crystal & symmetry & theory & position of the reflectivity dip [nm] & R_min at the reflectivity dip [%] \\
\hline
Ba2Mg4AuGe3 & P-4m2 & r²SCAN & 560 & 36 \\
YScGa4 & Immm & r²SCAN & 500 & 44 \\
Nb4AuC2As & P-6m2 & r²SCAN & 510 & 47 \\
TiTa2Nb2 & C2/m & r²SCAN & 540 & 46 \\
BaRhGe3 & I4mm & r²SCAN & 520 & 40 \\
Ba5YO6 & C2/m & r²SCAN & 670 & 1 \\
Ti2CrNiIr2Al2 & P-4m2 & r²SCAN & 440 & 45 \\
Y3SbTe2 & P-3m1 & r²SCAN+rVV10 & 740 & 12 \\
CePd6Bi & P4/mmm & r²SCAN & 700 & 49 \\
V2Mo5 & C2/m & r²SCAN & 400 & 53 \\
PdGa2Al & Cmcm & r²SCAN & 690 & 63 \\
La3CuN & Pnma & r²SCAN & 400 & 30 \\